DFT results

Calculations on antimony substituting for tellurium (Sb(Te)) (site 1 of 2) in monoclinic Cu2HgSiSTe3 (Cm, monoclinic) (sublattice concentration 1/12) with HSE06 hybrid DFT yield a calculated largest gap near EF of 0.466 eV and a calculated highest occupied to lowest unoccupied eigenvalue gap of 0.000 eV.

Calculations on hexagonal ScAuSn (P-62m, hexagonal) with r2SCAN+D3(BJ)+SOC yield a DOS near EF (about ±0.4 eV) of 0.473 states/eV per atom.

Calculations on the (100) surface of MgSnN2 (Pna21) (5.9 Å film) with r2SCAN meta-GGA yield an ionisation energy of 5.00 eV.

Calculations on the orthorhombic Ti2WCo3Ge3 (010) surface (Amm2, orthorhombic) (10.5 Å thick film) with HSEsol (remark: doubtful: the cells may be in different spin or electronic states, so their differences needn't come from the stated change) yield a net spin moment of 0.36 μ_B/atom.

With HSE06 hybrid DFT, we obtain for hexagonal NbCo (P6_3/mmc, hexagonal) a calculated energy band gap of 0.00 eV.

Calculations on Si substituting for As (site 1 of 5) in In4Al3P2As5 (Cm) (1 in 15) with HSE06 hybrid DFT yield a substitutional energy of 2.35 eV.

With r2SCAN+D3(BJ)-ATM, we obtain for a neutral arsenic vacancy defect (Vac(As)) in monoclinic NaSeAsS (Cc, monoclinic) (32-site supercell, all Δμ = 0 relative to the elemental phases) (remark: doubtful: it includes the strain energy of another functional's geometry) a ΔEf of 1.95 eV.

With r2SCAN meta-GGA, we obtain for Si substituting for Bi in Ca4BiTe2I (I4/mmm) (1 in 4) an a-axis lattice constant of 6.389 Å, a cell parameter along the c axis of 13.00 Å, a ⟨dNN⟩ (dopant site, 6-fold coordination) of 3.054 Å and a relative change in mean atomic volume of -1.214 %.

Calculations on the cubic CaLaPdAu (110) surface (F-43m, cubic) (12.7 Å thick film) with WC yield an electron work function of 2.77 eV.

Calculations on tetragonal ZrTiCo2Ni12 (I4/mmm, tetragonal) with GGA-PBEsol yield an aggregate shear-wave velocity VS of 3.193 km/s and a θD from elastic constants of 475.2 K.

Calculations on the trigonal CrTi2MoN4 (11-20) surface (P3m1, trigonal) (7.0 Å thick film) with HSE06 hybrid DFT (remark: doubtful: the average over energy may be far from the value at the Fermi level itself, and can even change the other way) yield a DOS near EF (about ±0.2 eV) of 0.322 states/eV per atom.

Calculations on InMnI3 (C2/m) with GGA-PBEsol (remark: not the ground state) yield a min. optical phonon freq. at Γ (imag. as negative) of 22.88 cm^-1.

With r2SCAN meta-GGA, we obtain for rhombohedral Ta3W3Mo (R3m, rhombohedral) a DOS near EF (about ±0.4 eV) of 0.593 states/eV per atom.

Calculations on yttrium substituting for barium (Y(Ba)) in rhombohedral Ba2SrTeO6 (R-3, rhombohedral) (sublattice concentration 1/8) with r2SCAN meta-GGA yield an a-axis lattice constant of 6.121 Å, a cell parameter along the c axis of 14.75 Å and a relative change in mean atomic volume of 0.287 %.

With SCAN+rVV10, we obtain for the (100) surface of CsAuClF2 (C2/m) (9.4 Å film) an electron affinity χ of 4.71 eV.

With r2SCAN meta-GGA, we obtain for neutral antisite tantalum on the germanium sublattice (Ta(Ge)) (site 1 of 4) in orthorhombic Ta9VGe6 (Amm2, orthorhombic) (32-atom supercell) a mean outward relaxation of the nearest neighbours around the defect of 0.006 Å and a maximum host-atom displacement of 0.185 Å.

With r2SCAN meta-GGA, we obtain for antimony substituting for bismuth (Sb(Bi)) in monoclinic Ba2BiNbO6 (C2/m, monoclinic) (sublattice concentration 1/4) an a-axis lattice constant of 10.49 Å, a cell parameter along the b axis of 6.062 Å, a cell parameter along the c axis of 6.149 Å, a ⟨dNN⟩ (dopant site, 6-fold coordination) of 2.349 Å and a relative change in mean atomic volume of 0.909 %.

With GGA-PBEsol, we obtain for the rhombohedral Ru5Rh (10-10) surface (R32, rhombohedral) (5.4 Å thick film) a DOS near EF (about ±0.2 eV) of 1.571 states/eV per atom.

Calculations on the tetragonal AgCu2 (110) surface (I4/mmm, tetragonal) (7.7 Å thick film) with EAM (force field) yield a surface energy σ of 1.15 J/m2.

Calculations on a neutral tin vacancy defect (Vac(Sn)) (site 2 of 3) in tetragonal La2Pd3InSn4 (P-4m2, tetragonal) (30-site supercell, all Δμ = 0 relative to the elemental phases) with BEEF-vdW (remark: doubtful: it includes the strain energy of another functional's geometry) yield a ΔEf of 1.35 eV.

With r2SCAN meta-GGA, we obtain for orthorhombic Y3Sc2InN6 (Pmm2, orthorhombic) an aggregate shear-wave velocity VS of 4.626 km/s and a θD from elastic constants of 643.5 K.

Calculations on germanium on a lattice site (Ge(Fe)) in α-Fe (sublattice concentration 1/32) with GGA-PBEsol yield a DOS near EF (about ±0.4 eV) of 0.908 states/eV per atom, a spin polarization near the Fermi level of 31.23 %, a cell spin magnetic moment of 65.18 μB and a highest spin magnetic moment among all atomic sites of 2.190 μB.

Calculations on the Zr2PbC MAX phase (11-20) surface (8.4 Å thick film) with HSE06 hybrid DFT yield a calculated energy band gap of 0.00 eV.

Calculations on the monoclinic LiBeN (001) surface (P2_1/c, monoclinic) (9.4 Å thick film) with HSE06 hybrid DFT yield an average distance from each atom to its closest neighbor of 1.697 Å, a z_max − z_min of the slab's atomic positions of 9.117 Å and a shortest interatomic distance d_min of 1.482 Å.

With PET-OMat-S (machine-learned potential), we obtain for antimony substituting for niobium (Sb(Nb)) in trigonal NbW2S3Se3 (P3m1, trigonal) (sublattice concentration 1/4) (remark: doubtful: it includes the strain energy of another functional's geometry) a substitutional energy of 4.42 eV.

Calculations on copper substituting for magnesium (Cu(Mg)) in monoclinic MgLa2PtO6 (P2_1/c, monoclinic) (sublattice concentration 1/4) with MACE-MPA-0+D3(BJ) (machine-learned potential) yield a substitutional energy of 4.83 eV.

With r2SCAN meta-GGA, we obtain for selenium substituting for iodine (Se(I)) in monoclinic Sr2ZnO2I2 (C2/m, monoclinic) (sublattice concentration 1/12) a cell spin magnetic moment of 1 μB and a highest spin magnetic moment among all atomic sites of 0.504 μB.

With GW (G0W0@r2SCAN), we obtain for Ga2Al2N3P (Cmm2) a calculated energy band gap of 1.12 eV.

With HSE06 hybrid DFT, we obtain for a (100) thin film of Y4ScSb5 (~14 Å thick ({310} of the parent cubic lattice), outermost Y replaced by La) an electron work function of 3.62 eV.

With vdW-DF2, we obtain for gallium substituting for zinc (Ga(Zn)) in cubic CoPtZn2 (Fm-3m, cubic) (sublattice concentration 1/16) (remark: doubtful) a DOS near EF (about ±0.4 eV) of 0.530 states/eV per atom.

Calculations on monoclinic Sr2ZnHgO4 (P2/m, monoclinic) with HSE06 hybrid DFT yield an atomic volume of 19.9 Å³/atom.

Calculations on neutral antisite iridium on the silicon sublattice (Ir(Si)) (next to 3 Ir) in monoclinic Ca3Ir2Si4 (C2/m, monoclinic) (27-atom supercell) with DFT-LDA yield a DOS near EF (about ±0.4 eV) of 0.474 states/eV per atom.